First-principles data

crystal & case & functional & Ir 4f7/2 XPS peak position on a Fermi-referenced binding-energy scale calibrated with one measured line [eV] & ΔBE(Ir 4f7/2) vs. the substrate peak [eV] & Ir 4f7/2 core-level shift excluding final-state screening, relative to the same line of the substrate [eV] & ΔBE_final(Ir 4f7/2) vs. substrate peak [eV] \\
\hline
pristine Ir(111) & surface Ir atom (bonded to 9 Ir, and to O of the adsorbate; level with the adsorbate-free surface's top heavy atom) beside intact adsorbed SO2, θ = 0.98 nm⁻² & r2SCAN ΔSCF on r2SCAN+rVV10 geometries & 60.65 & -0.16 & -0.20 & 0.04 \\